DFT results

Task: estimate the r²SCAN+rVV10 result for a (001)-oriented Ba10Bi4O3 surface (space group I4/mmm) (Ba2O termination above Bi).
Answer: work function 3.03 eV

Task: estimate the r2SCAN meta-GGA result for the (0001) surface of MnNb3S6 (space group P6322) (ending in Mn over 3 S).
Answer: work function 3.14 eV

Q: What does r2SCAN meta-GGA give for a (001)-oriented HfAu surface (space group P4/nmm) (Au termination above Hf)?
A: The work function is 4.69 eV.

Q: What does r2SCAN meta-GGA give for a (001)-oriented Ti6SiN4 surface (space group Cmcm) (TiSi termination above Ti)?
A: The work function is 4.00 eV.

Task: estimate the r2SCAN meta-GGA result for a (001)-oriented LaGa2Al2 surface (space group I4/mmm) (half a plane of La termination above Ga).
Answer: work function 2.64 eV

Task: estimate the r2SCAN meta-GGA result for a (10-10)-oriented La3NiWO6S3 surface (space group P63/m) (S termination above S and La).
Answer: work function 5.16 eV

Q: What does r2SCAN meta-GGA give for a (10-14)-oriented SrCu4As2 surface (space group R-3m) (Cu termination above Cu and SrAs2)?
A: The work function is 3.75 eV.

Task: estimate the r2SCAN meta-GGA result for a (0001)-oriented TmMnGe surface (space group P-62m) (Mn3Ge2 termination above Tm3Ge).
Answer: work function 4.40 eV

Q: What does r2SCAN meta-GGA give for a (001)-oriented Sc5WRu6 surface (space group Cmmm) (half a plane of Sc termination above 3 Ru)?
A: The work function is 3.00 eV.

Task: estimate the r2SCAN meta-GGA result for a (11-20)-oriented Sc8Se surface (space group P-62m) (half a plane of Sc termination above Sc2Se).
Answer: work function 3.24 eV

Task: estimate the r2SCAN meta-GGA result for a (10-10)-oriented EuCo2Al9 surface (space group P6/mmm) (EuAl termination above 2 Al).
Answer: work function 3.87 eV

Q: What does r2SCAN meta-GGA give for the (100) surface of NbRh (space group Pmma) (ending in NbRh over NbRh)?
A: The work function is 4.31 eV.

Q: What does r2SCAN meta-GGA give for a (20-1)-oriented Sc8C2N3 surface (space group C2/m) (Sc4N2 termination above Sc4C2N)?
A: The work function is 2.72 eV.

Q: What does r2SCAN meta-GGA give for a (0001)-oriented Zr6CO surface (space group P-31c) (3 Zr termination above C)?
A: The work function is 4.20 eV.

Task: estimate the r2SCAN meta-GGA result for a (001)-oriented GdCuAs2 surface (space group P4/nmm) (Gd termination above As).
Answer: work function 2.98 eV

Q: What does r2SCAN meta-GGA give for a (0001)-oriented Sc5Bi3S surface (space group P63/mcm) (half a plane of Sc2S termination above Sc3Bi3)?
A: The work function is 3.11 eV.

Q: What does r2SCAN meta-GGA give for a (101)-oriented Ho2Al surface (space group Pnma) (Ho termination above Al and 2 Ho)?
A: The work function is 3.39 eV.

Task: estimate the r2SCAN meta-GGA result for a (001)-oriented Si3C surface (space group P-4m2) (Si termination above Si and C).
Answer: work function 5.81 eV

Task: estimate the r2SCAN meta-GGA result for a (111)-oriented Heusler CuAuZn2 surface (space group Fm-3m) (Cu termination above Zn).
Answer: work function 4.38 eV

Task: estimate the r²SCAN+rVV10 result for the (110) surface of Cu2ZnSnTe3Se (space group Cm) (ending in Cu over Te).
Answer: work function 5.09 eV

Task: estimate the r2SCAN meta-GGA result for the (001) surface of ThPSe (space group P4/nmm) (ending in Se over Th).
Answer: work function 4.26 eV

Q: What does r2SCAN meta-GGA give for the (10-11) surface of HfCo3B2 (space group P6/mmm) (ending in B over HfCo2)?
A: The work function is 4.58 eV.

Task: estimate the r2SCAN meta-GGA result for a (100)-oriented ScIr2Ga surface (space group P4/mmm) (ScIr termination above IrGa).
Answer: work function 4.32 eV

Q: What does r2SCAN meta-GGA give for a (201)-oriented Y2Pt2In surface (space group P4/mbm) (Pt termination above Y)?
A: The work function is 3.59 eV.